{"formula": "Si diffusion along the Σ5 (210)[001] symmetric tilt grain boundary in fcc Al", "xc": "RPBE", "remark": "the same calculation in r2SCAN missed its lab check", "energy of substitutional Si above the most favourable Si configuration there [eV]": 0.02, "relative energy of the substitutional Si–vacancy pair on Al sites, referenced to the most stable Si state there [eV]": 0.40, "energy of the Si interstitial/interstitialcy relative to the lowest-energy Si configuration there [eV]": 0.00}